First-principles data

Formula	Symmetry	System	Method	Remark	d_min(C-Co) [Å]	d_min(C-Ti) [Å]	Distance between the C atom and the closest Co site of the perfect lattice [Å]
cubic TiCo	Pm-3m	C(i) center, ground-state configuration, C adjacent to 2 Co and 4 Ti	r2SCAN	run without spin, though r2SCAN and PBEsol would make the crystal ferromagnetic	1.90	2.05	1.48